When the (0001) surface plane of IrNi<sub>3</sub>S<sub>8</sub> (space group P-3m1) (slab: large) is calculated with BEEF-vdW, on RPBE's structures, the adsorption energy of H by BEEF-vdW is -0.08 eV, the adsorption energy of S by BEEF-vdW is 0.45 eV and the adsorption energy of H less that of S by BEEF-vdW is -0.54 eV.
When the (10-12) surface plane of Ca<sub>5</sub>As<sub>3</sub> (space group P6<sub>3</sub>/mcm) is calculated with r2SCAN+rVV10, the surface energy is 0.79 J/m².
When Zr<sub>6</sub>TaIn<sub>3</sub>C<sub>6</sub>Bi<sub>2</sub> (space group P-3m1) is calculated with r2SCAN+rVV10, the mean surface energy of the equilibrium shape is 0.60 J/m², the share of the equilibrium shape on its main form of face is 78 %, the flatness of the equilibrium shape is 6.86 and the elongation of the equilibrium shape is 1.
We ran r²SCAN on Al<sub>4</sub>NiFe<sub>3</sub> (space group P4/mmm) and found that its largest atomic moment is 2.50 μB, its magnetisation is 0.26 T, its size of the spin polarisation at Fermi level is 6 % and its lead of parallel spins over the best other order is -65 meV per magnetic atom.
When NaLiMgSn2Se4 (space group R3m) is calculated with r2SCAN+rVV10, the binding energy of a hydrogen-like donor is 8.0 meV, the orbital radius of a hydrogen-like donor is 28.1 Å and the static permittivity that screens a point charge is 32.3.
When Zr<sub>3</sub>O<sub>3</sub>N<sub>2</sub> (space group Cmcm) is calculated with r²SCAN, the shear modulus is 74 GPa and the Young's modulus is 196 GPa.
When Cd<sub>6</sub>CuLi<sub>3</sub> (space group P2<sub>1</sub>/m) is calculated with r2SCAN+rVV10, the elongation of the equilibrium shape is 1.07, the flatness of the equilibrium shape is 1.05, the share of the equilibrium shape on its main form of face is 16 %, the mean surface energy of the equilibrium shape is 0.85 J/m², the formation energy of a 5 nm particle is -0.027 eV per atom and the sphericity of the equilibrium shape is 0.95.
We ran r²SCAN on Y<sub>5</sub>Dy<sub>11</sub>O<sub>24</sub> (space group P1) and found that its formation energy is -3.90 eV per atom.
We ran HSE06 on Al<sub>3</sub>ScCaO<sub>7</sub> (space group Cc) and found that its least vertical distance from the electrons' band to the next, near its edge, in HSE06, up to 5 eV is 0.96 eV.
When GaCuSr (space group Pnma) is calculated with r²SCAN, the formation energy is -0.28 eV per atom.
We ran r²SCAN on the (101) surface plane of SnPtK (space group Pnma) (remark: on (101), C next to K and Pt, O to K, Pt and Sn) and found that its barrier to splitting gaseous CO2 in r2SCAN is 0.34 eV, its barrier to splitting adsorbed CO2 in r2SCAN is 1.75 eV and its transition-state energy for splitting CO2 in r2SCAN is 0.34 eV.
When AlBeCaPN<sub>4</sub> (space group P3<sub>1</sub>) is calculated with r²SCAN, the density is 3.36 g/cm³, the energy above competing phases is 71 meV/atom and the cohesive energy is 5.28 eV/atom.
We ran r2SCAN+rVV10 on Al<sub>2</sub>MgTeSeS<sub>2</sub> (space group R3m) and found that its density is 3.42 g/cm³, its energy above competing phases is 21 meV/atom and its cohesive energy is 4.10 eV/atom.
When YBi22MoAs8Se24 (space group P1) is calculated with r2SCAN+rVV10, the density is 7.40 g/cm³, the energy above competing phases is 96 meV/atom and the cohesive energy is 3.10 eV/atom.
We ran r²SCAN on Nb<sub>2</sub>TaTi<sub>4</sub>CuPb<sub>2</sub>Ba<sub>4</sub>O<sub>22</sub> (space group P4/mmm) and found that its volume is 14.1 Å³ per atom.
When CuCdZnTe3 (space group C2/m) is calculated with r2SCAN+rVV10, the shear modulus is 13 GPa and the Young's modulus is 35 GPa.